Task: estimate the GGA-PBEsol result for InCoSc2 in P4/mmm (ε_biax = -1% in the (100) plane) (remark: without LO-TO splitting).
Answer: highest Γ-point phonon frequency 263 cm^-1